Calculated properties

| Formula | Case | Method | Remark | Result |
|---|---|---|---|---|
| Si3Ge:Cd (P-4m2, [Cd] = 7.5×10²⁰ cm⁻³, 2.08% of Si sites) | ordered alloy, periodic array of neutral dopants, site beside 2 Si and 2 Ge, at the undoped r2SCAN lattice, site symmetry mm2, no spin-orbit coupling | HSE06 on r²SCAN geometries | this method missed its lab check; another form is close in energy, and other methods may prefer it | rigid-band optical mass of the undoped host at the same hole density 0.375 m_0; unscreened plasma frequency ħω_p (rigid-band model of the undoped host, same hole density) 2.36 eV |
| AlAs (F-43m) with S on 1.56% of the As sites (3.4×10²⁰ cm⁻³) | periodic array of neutral dopants, at the undoped r2SCAN lattice, no spin-orbit coupling | LAK on r²SCAN geometries | the same calculation in HSE06 missed its lab check | electron optical mass (pristine host, rigid-band model, same carrier concentration) 0.404 m_0; unscreened plasmon energy of the undoped host at matched electron density in the rigid-band approximation (RBA) 1.08 eV |
| 2H-MoTe2 (P63/mmc) with Sb on 2.08% of the Te sites (5.4×10²⁰ cm⁻³) | bulk layered crystal, periodic array of neutral dopants, at the undoped r2SCAN+rVV10 lattice, no spin-orbit coupling | r²SCAN on r²SCAN+rVV10 geometries | the same calculation in HSE06 missed its lab check; the sampled k-points may miss some valleys | optical effective mass m*_opt of the dopant-free host with as many holes and a uniform neutralizing background 1.25 m_0; bare plasma energy of the undoped host with the same number of holes in jellium 0.772 eV |
| anatase TiO2 (I41/amd) with F on 3.12% of the O sites (1.8×10²¹ cm⁻³) | periodic array of neutral dopants, at the undoped r2SCAN lattice, no spin-orbit coupling | LAK on r²SCAN geometries | the same calculation in HSE06 missed its lab check | electron optical mass (pristine host, rigid-band model, same carrier concentration) 1.14 m_0; unscreened plasmon energy of the undoped host at matched electron density in the rigid-band approximation (RBA) 1.49 eV |
| InAlP2:Be (P-4m2, [Be] = 6.8×10²⁰ cm⁻³, 6.25% of In sites) | ordered alloy, periodic array of neutral dopants, at the undoped r2SCAN lattice, no spin-orbit coupling | TASK on r²SCAN geometries | the same calculation in HSE06 missed its lab check | rigid-band optical mass of the undoped host at the same hole density 0.646 m_0; unscreened plasma frequency ħω_p (rigid-band model of the undoped host, same hole density) 1.21 eV |
| 2H-MoSe2 (P63/mmc) with Cl on 1.56% of the Se sites (5.0×10²⁰ cm⁻³) | bulk layered crystal, periodic array of neutral dopants, at the undoped r2SCAN+rVV10 lattice, site symmetry 3m, no spin-orbit coupling | r²SCAN on r²SCAN+rVV10 geometries | the same calculation in HSE06 missed its lab check; another form is close in energy, and other methods may prefer it | electron optical mass (pristine host, rigid-band model, same carrier concentration) 0.668 m_0; unscreened plasmon energy of the undoped host at matched electron density in the rigid-band approximation (RBA) 1.02 eV |
| Si3Ge:Bi (P-4m2, [Bi] = 3.8×10²⁰ cm⁻³, 1.04% of Si sites) | ordered alloy, periodic array of neutral dopants, site beside 2 Si and 2 Ge, at the undoped r2SCAN lattice, site symmetry mm2, no spin-orbit coupling | LAK on r²SCAN geometries | the same calculation in HSE06 missed its lab check; another form is close in energy, and other methods may prefer it | electron optical mass (pristine host, rigid-band model, same carrier concentration) 0.440 m_0; unscreened plasmon energy of the undoped host at matched electron density in the rigid-band approximation (RBA) 1.09 eV |
| bulk AlAs (F-43m) in which 3.12% of the arsenic sites are occupied by sulfur (impurity density 6.8×10²⁰ cm⁻³) | periodic array of neutral dopants, at the undoped r2SCAN lattice, no spin-orbit coupling | LAK on r²SCAN geometries | the same calculation in HSE06 missed its lab check | electron optical mass (pristine host, rigid-band model, same carrier concentration) 0.432 m_0; unscreened plasmon energy of the undoped host at matched electron density in the rigid-band approximation (RBA) 1.48 eV |
| InAlP2, P-4m2 phase, with 6.25% of P replaced by Te (1.4 × 10^21 cm^-3) | ordered alloy, periodic array of neutral dopants, at the undoped r2SCAN lattice, no spin-orbit coupling | TASK on r²SCAN geometries | the same calculation in HSE06 missed its lab check | electron optical mass (pristine host, rigid-band model, same carrier concentration) 0.455 m_0; unscreened plasmon energy of the undoped host at matched electron density in the rigid-band approximation (RBA) 2.03 eV |
| BAs (F-43m) with Ge on 3.12% of the B sites (1.1×10²¹ cm⁻³) | periodic array of neutral dopants, at the undoped r2SCAN lattice, no spin-orbit coupling | r2SCAN | the same calculation in HSE06 missed its lab check | electron optical mass (pristine host, rigid-band model, same carrier concentration) 0.373 m_0; unscreened plasmon energy of the undoped host at matched electron density in the rigid-band approximation (RBA) 2.06 eV |
| 2H-stacked WSe2 (P63/mmc) in which phosphorus substitutes for 2.08% of the selenium atoms (impurity density 6.7×10²⁰ cm⁻³) | bulk layered crystal, periodic array of neutral dopants, at the undoped r2SCAN+rVV10 lattice, no spin-orbit coupling | HSE06 on r²SCAN+rVV10 geometries | this method missed its lab check | rigid-band optical mass of the undoped host at the same hole density 0.778 m_0; unscreened plasma frequency ħω_p (rigid-band model of the undoped host, same hole density) 1.09 eV |
| AlP (F-43m) with Te on 6.25% of the P sites (1.5×10²¹ cm⁻³) | periodic array of neutral dopants, at the undoped r2SCAN lattice, no spin-orbit coupling | r2SCAN | the same calculation in HSE06 missed its lab check | electron optical mass (pristine host, rigid-band model, same carrier concentration) 0.458 m_0; unscreened plasmon energy of the undoped host at matched electron density in the rigid-band approximation (RBA) 2.14 eV |
| 2H-WSe2 (P63/mmc) doped on the Se site to Sb/(Sb + Se) = 6.25% (2.0×10²¹ cm⁻³) | bulk layered crystal, periodic array of neutral dopants, at the undoped r2SCAN+rVV10 lattice, no spin-orbit coupling | LAK on r²SCAN+rVV10 geometries | the same calculation in HSE06 missed its lab check; the sampled k-points may miss some valleys | optical effective mass m*_opt of the dopant-free host with as many holes and a uniform neutralizing background 0.886 m_0; bare plasma energy of the undoped host with the same number of holes in jellium 1.77 eV |
| α-Ga2O3 (R-3c) doped with Cl on 2.08% of the O sites (1.3×10²¹ cm⁻³) | periodic array of neutral dopants, at the undoped r2SCAN lattice, no spin-orbit coupling | LAK on r²SCAN geometries | the same calculation in HSE06 missed its lab check | electron optical mass (pristine host, rigid-band model, same carrier concentration) 0.438 m_0; unscreened plasmon energy of the undoped host at matched electron density in the rigid-band approximation (RBA) 2.02 eV |
| 2H-WSe2 (P63/mmc) doped on the W site to V/(V + W) = 12.5% (2.0×10²¹ cm⁻³) | bulk layered crystal, periodic array of neutral dopants, at the undoped r2SCAN+rVV10 lattice, no spin-orbit coupling | TASK on r²SCAN+rVV10 geometries | the same calculation in HSE06 missed its lab check; the sampled k-points may miss some valleys | optical effective mass m*_opt of the dopant-free host with as many holes and a uniform neutralizing background 0.873 m_0; bare plasma energy of the undoped host with the same number of holes in jellium 1.78 eV |
| bulk AlP (F-43m) in which Se substitutes for 6.25% of the P (N_Se = 1.5×10²¹ cm⁻³) | periodic array of neutral dopants, at the undoped r2SCAN lattice, no spin-orbit coupling | LAK on r²SCAN geometries | the same calculation in HSE06 missed its lab check | electron optical mass (pristine host, rigid-band model, same carrier concentration) 0.484 m_0; unscreened plasmon energy of the undoped host at matched electron density in the rigid-band approximation (RBA) 2.08 eV |